Calculations on a neutral Cl vacancy defect (VCl) in cubic CuH3NCl (I213) (48-atom cell) with r²SCAN yield a mean outward shift of the defect site's first shell of neighbours of -0.163 Å and a largest shift of a host atom of 0.248 Å.

With r²SCAN+rVV10, we obtain for tetragonal Pd4Cr (I4/m) (remark: not the ground state) a net magnetic moment of 0.70 μB/atom.

Calculations on orthorhombic Al2Sr2O5 (Ima2) with rigid-ion Morse (force field) yield a volume of 12.5 Å³/atom.

Calculations on Re incorporated on the Pd sublattice (RePd) in cubic PdSe2 (1 in 8) with r²SCAN yield a density of states within about 0.4 eV of the Fermi level of 0.536 states/eV per atom.

With MS-B86bl, we obtain for tetragonal Ba2F2BrI (P4mm) a calculated widest gap near the Fermi level of 4.892 eV and a calculated gap between filled and empty levels of 4.892 eV.

With DFT-LDA, we obtain for a (110)-oriented slab of InLa (about 14 Å thick, with Ga for the outermost In) a calculated band gap of 0.00 eV.

Calculations on the (001) surface of Li2AuSn2 (I41/amd) (19.6 Å film) with PET-OMAD-S (machine-learned potential) yield a surface energy of 0.90 J/m2.

With r²SCAN, we obtain for a (110) slab of cubic RuNbTa2 (Fm-3m) (11.3 Å film) a mean distance to the nearest neighbour of 2.707 Å, a distance between the film's outermost nuclei of 9.330 Å and a shortest distance between two atoms of 2.653 Å.